Simulation summary

Crystal  Symmetry  System  Functional  Remark  Result
TaB2  P6/mmm  vacancy-mediated migration of Sb, on Ta's site, paired with a vacancy of Ta  r2SCAN meta-GGA  -  Bader charge of Sb (at the transition state) 0.75 e; magnetic moment of Sb (at the transition state) 0 μB; relaxation volume (at the transition state) 10.5 Å³; shortest Sb-B distance (at the transition state) 2.28 Å; shortest Sb-Ta distance (at the transition state) 2.54 Å
Mo3Si  Pm-3n  Sb(Mo) center  r2SCAN meta-GGA  -  Bader charge of Sb -0.07 e; magnetic moment of Sb 0 μB; relaxation volume 7.4 Å³; shortest Sb-Mo distance 2.49 Å; shortest Sb-Si distance 2.82 Å
Ti2CN  I4_1/amd  Sb(C) center, an ordered alloy  r2SCAN meta-GGA  -  Bader charge of Sb -0.76 e; magnetic moment of Sb 0 μB; relaxation volume 21.0 Å³; shortest Sb-Ti distance 2.41 Å; shortest Sb-N distance 3.06 Å; shortest Sb-C distance 3.06 Å
interstitial Sb atom in organosilicate glass (SiCOH) with one methyl per three Si atoms  -  charge +1, mean over cells' lowest sites  r2SCAN meta-GGA  the glass is a bond-switching model  Bader charge of Sb 1.08 e; net spin moment 0.0 μB
Sb on Ni's site in amorphous Ni50Zr50  -  mean over sites  r2SCAN meta-GGA  a learned potential made the glass  Bader charge of Sb -1.48 e; Bader volume of Sb 27.5 Å³; magnetic moment of Sb 0 μB; distance from Sb to its nearest atom 2.58 Å
OH-terminated α-cristobalite SiO2(101) bearing 4.9 single Si–OH groups per square nanometer  -  Sb atom (in C2H5OSb; bonded to O, and to O of the surface) of the adsorbed product of the step O-Sb(OEt)2* + H → O-Sb(OEt)* + EtOH (earlier: Sb(OEt)3 binds at O-H and loses OEt as EtOH), coverage 0.61 per nm²  r2SCAN on r2SCAN+rVV10 geometries  the product may have lower forms  Bader charge of Sb (ground state) 1.29 e; local spin moment of Sb (ground state) 0.39 μB
NbN  P-6m2  one extra Sb atom, having taken the site of one N, which it pushed off  r2SCAN meta-GGA  -  Bader charge of Sb -0.64 e; magnetic moment of Sb 0 μB; relaxation volume 33.2 Å³; shortest Sb-Nb distance 2.46 Å; shortest Sb-N distance 2.95 Å
single interstitial Sb atom in a-ZrB2  -  relaxed from the largest voids, mean over sites  r2SCAN meta-GGA  a learned potential made the glass  Bader charge of Sb (at rest) -0.57 e; Bader volume of Sb (at rest) 23.2 Å³; magnetic moment of Sb (at rest) 0 μB; distance from Sb to its nearest atom (at rest) 2.33 Å